Computed values

HfSiC2 (Pm, no. 6), at the lattice parameters of TiSiC2 | GGA-PBEsol | calculated minimum direct energy gap: 0.355 eV
Sr2PbZrO6 (Fm-3m), at 2.5 GPa | r2SCAN meta-GGA | calculated minimum direct energy gap: 3.412 eV